Simulation summary

According to PBEsol, Gd$_{\mathrm{C}}$ in 4H-SiC (4H structure, gadolinium relaxes away from the quasi-cubic carbon site, net charge +2, 1 electron unpaired) (remark: from a small supercell, whose images affect the defect strongly; rough, as its distortion may be an artifact of one k-point) has a distance from Gd to Si (the nearest Si among the neighbors of Gd and of its starting site) of 2.37 Å, a stretching force constant between Gd and Si (the nearest Si among the neighbors of Gd and of its starting site) of 15.2 eV/Å², a distance from Gd to Si (the 2nd nearest Si among the neighbors of Gd and of its starting site) of 2.39 Å, a stretching force constant between Gd and Si (the 2nd nearest Si among the neighbors of Gd and of its starting site) of 17.0 eV/Å², a distance from Gd to C (the nearest C among the neighbors of Gd and of its starting site) of 2.44 Å and a stretching force constant between Gd and C (the nearest C among the neighbors of Gd and of its starting site) of 5.9 eV/Å².